When AgK2P (Cmcm) is calculated with PBE, the magnetic moment per atom is 0.00 Bohr magnetons per atom.